{"compound": "added oxygen atom in amorphous Ta₂N", "system": "in one cell, at the highest saddle of the easiest endless path, with nearby atoms Ta 1.95, Ta 2.00, Ta 2.00 Å away", "method": "DFT (r2SCAN)", "remark": "a learned potential made the glass", "imaginary vibrational frequency of O in the fixed host (lowest of three modes) [cm⁻¹]": 233, "O vibrational frequency (host atoms fixed, middle of three modes) [cm⁻¹]": 607, "vibrational frequency ν_max of O (highest of 3 modes, fixed host) [cm⁻¹]": 690}